[GGA-PBEsol] O6Ti2Zr (Cm), pressure: 2.5 GPa (remark: without LO-TO splitting): highest-frequency Γ mode without LO–TO splitting = 802 cm-1
[PET-OMat-S (machine-learned potential)] Cr3Si (Pm-3n), -2.4% biaxial strain in the (110) plane (remark: without LO-TO splitting): highest-frequency Γ mode without LO–TO splitting = 468 cm-1
[MVS] MoRhTaTi (F-43m): mean Fermi speed = 3.945 10⁵ m/s
[r²SCAN] Ag2Cu5 (I4/mmm): formation energy = 0.06 eV atom⁻¹
[mBEEF] Al4N2AsSb (Pmm2): D(E) averaged from about 0.4 eV below to about 0.4 eV above EF = 0.153 states/eV per atom
[HSE] BaNb2O8Ti (P-3m1): ρ = 4.069 g/cc, mean nearest-neighbor separation = 1.913 Å, lattice parameter along the a axis = 5.765 Å, unit-cell parameter c = 7.075 Å, average distance from the Nb site to its 4 nearest neighbors = 1.835 Å
[PET-OMat-S (machine-learned potential)] BiSbSnZn (R3m): formation energy = 0.05 eV atom⁻¹
[HSE] CaMgTl2BrCl5 (P1), at 1 GPa: calculated lowest direct bandgap = 4.612 eV
[GGA-PBEsol] GaAl2P3 (P3m1), at 2 GPa: V/N = 19.9 Å^3/atom
[BEEF-vdW] Nb4NiRu5Ti2 (I4/mmm): V/N = 15.4 Å^3/atom
[HSE] SSeZn2 (P3m1): calculated energy gap = 2.68 eV
[PET-OMat-S (machine-learned potential)] Ag2PbS4Zn (I-4): VRH shear modulus G = 15.70 GPa, aggregate Young's modulus Y (VRH) = 42.78 GPa, C11 = 64.98 GPa, C12 = 47.93 GPa, C13 = 44.85 GPa, C33 = 62.34 GPa